* monoclinic Ge8MoNiTiW [No. 6]: PET-OMat-S (machine-learned potential) formation energy from the elements -0.09 eV per atom